First-principles data

## c-C(CHCH)CCHCHCH/Rh(211)
rev-vdW-DF2 results
shortest bond from adsorbate C to surface Rh: 1.97 Å
longest C-C bond length within the adsorbate: 1.49 Å